Calculated properties

[DFT-PBEsol] Ru_5 cluster on α-cristobalite SiO2(101) with 4.9 Si-CH3 groups per nm², lowest-energy isomer identified, without surface reaction (remark: the same calculation in r2SCAN+rVV10 missed its lab check; rests on an intact structure that is metastable against reacting with the surface): energy gain per atom on clustering of isolated adatoms (positive if clustering is favorable) = 2.75 eV, E_detach (one atom to an isolated adatom) = 4.47 eV, fragmentation energy into adsorbed clusters of 3 and 2 atoms = 6.62 eV
[DFT-PBEsol] Pt_5 cluster on the clean W-terminated WC(0001) surface, lowest-energy isomer identified, without surface reaction (remark: the same calculation in r2SCAN+rVV10 missed its lab check; a larger cell may hold a lower, longer shape): energy gain per atom on clustering of isolated adatoms (positive if clustering is favorable) = 0.12 eV, E_detach (one atom to an isolated adatom) = 0.15 eV, per-atom energy with the bulk metal as zero = -0.68 eV, fragmentation energy into adsorbed clusters of 3 and 2 atoms = 0.27 eV
[rev-vdW-DF2] 2-atom Co cluster on Si(100)-(2×1):F with one F on each dimer atom, lowest-energy structure found, surface reactions included (remark: the same calculation in r2SCAN+rVV10 missed its lab check; an atom lies within the surface; it reacts with the surface, and a lower structure may well be missing): energy gain per atom on clustering of isolated adatoms (positive if clustering is favorable) = 0.03 eV, per-atom energy with the bulk metal as zero = 0.93 eV, E_bind per atom, free-atom reference (positive = stable) = 4.24 eV
[r²SCAN+rVV10] 5-atom Cu nucleus on a Rh(111) substrate, lowest-energy isomer identified, without surface reaction (remark: this method missed its lab check; the slab's magnetism may be an artefact): energy gain per atom on clustering of isolated adatoms (positive if clustering is favorable) = 0.39 eV, E_detach (one atom to an isolated adatom) = 0.61 eV, per-atom energy with the bulk metal as zero = 0.30 eV, E_bind per atom, free-atom reference (positive = stable) = 3.84 eV, fragmentation energy into adsorbed clusters of 3 and 2 atoms = 0.84 eV
[DFT-PBEsol] graphene with an adsorbed Pd_3 cluster, lowest-energy isomer identified, without surface reaction (remark: the same calculation in r2SCAN+rVV10 missed its lab check): energy gain per atom on clustering of isolated adatoms (positive if clustering is favorable) = 0.52 eV, E_detach (one atom to an isolated adatom) = 0.93 eV, per-atom energy with the bulk metal as zero = 2.38 eV, E_bind per atom, free-atom reference (positive = stable) = 2.06 eV
[r²SCAN+rVV10] Pt_5/ML-MoS2 (ML = monolayer), lowest-energy isomer identified, without surface reaction (remark: this method missed its lab check): energy gain per atom on clustering of isolated adatoms (positive if clustering is favorable) = 0.97 eV, E_detach (one atom to an isolated adatom) = 1.16 eV, per-atom energy with the bulk metal as zero = 2.04 eV, E_bind per atom, free-atom reference (positive = stable) = 4.07 eV, fragmentation energy into adsorbed clusters of 3 and 2 atoms = 2.86 eV
[r²SCAN+rVV10] Ag_4 cluster on the clean Ti-terminated TiN(111) surface, lowest-energy isomer identified, without surface reaction (remark: this method missed its lab check; a larger cell may hold a lower, longer shape; the program warned about an electronic state; the slab's magnetism may be an artefact): energy gain per atom on clustering of isolated adatoms (positive if clustering is favorable) = 0.16 eV, E_detach (one atom to an isolated adatom) = 0.19 eV, per-atom energy with the bulk metal as zero = -0.21 eV, E_bind per atom, free-atom reference (positive = stable) = 3.39 eV, fragmentation energy into adsorbed clusters of 2 and 2 atoms = 0.31 eV
[DFT-PBEsol] 3-atom Mn nucleus on a W(110) substrate, lowest-energy isomer identified, without surface reaction (remark: the same calculation in r2SCAN+rVV10 missed its lab check; its magnetic state differs between methods): energy gain per atom on clustering of isolated adatoms (positive if clustering is favorable) = 0.25 eV, E_detach (one atom to an isolated adatom) = 0.42 eV, E_bind per atom, free-atom reference (positive = stable) = 4.16 eV
[r²SCAN+rVV10] W_4 on α-Al2O3(0001) with 15.3 μ-OH per nm² (hydroxylated surface), lowest-energy isomer identified, without surface reaction (remark: this method missed its lab check; may include a change of the surface itself; rests on an intact structure that is metastable against reacting with the surface): energy gain per atom on clustering of isolated adatoms (positive if clustering is favorable) = 3.20 eV, E_detach (one atom to an isolated adatom) = 4.84 eV, per-atom energy with the bulk metal as zero = 4.24 eV, E_bind per atom, free-atom reference (positive = stable) = 4.11 eV, fragmentation energy into adsorbed clusters of 2 and 2 atoms = 5.39 eV
[DFT-PBEsol] a 3-atom Ni cluster on monolayer 1T-HfS2, lowest form found, unreacted with the surface (remark: the same calculation in r2SCAN+rVV10 missed its lab check; a cluster changed between flat and heaped in this method): energy gain per atom on clustering of isolated adatoms (positive if clustering is favorable) = -0.37 eV, E_detach (one atom to an isolated adatom) = -0.18 eV, per-atom energy with the bulk metal as zero = 0.58 eV, E_bind per atom, free-atom reference (positive = stable) = 4.88 eV
[r²SCAN+rVV10] a 4-atom Ni cluster on bare β-Mo2N(001), lowest form found, unreacted with the surface (remark: this method missed its lab check; the slab's magnetism may be an artefact): energy gain per atom on clustering of isolated adatoms (positive if clustering is favorable) = 0.20 eV, per-atom energy with the bulk metal as zero = 0.59 eV, E_bind per atom, free-atom reference (positive = stable) = 4.25 eV, fragmentation energy into adsorbed clusters of 2 and 2 atoms = 1.12 eV
[DFT-PBEsol] a 6-atom Ag cluster on bare GaN(10-10), lowest form found, unreacted with the surface (remark: the same calculation in r2SCAN+rVV10 missed its lab check; a larger cell may hold a lower, longer shape): energy gain per atom on clustering of isolated adatoms (positive if clustering is favorable) = 0.79 eV, E_detach (one atom to an isolated adatom) = 0.79 eV, per-atom energy with the bulk metal as zero = 0.75 eV, E_bind per atom, free-atom reference (positive = stable) = 2.34 eV, fragmentation energy into adsorbed clusters of 4 and 2 atoms = 0.69 eV, fragmentation energy into adsorbed clusters of 3 and 3 atoms = 0.90 eV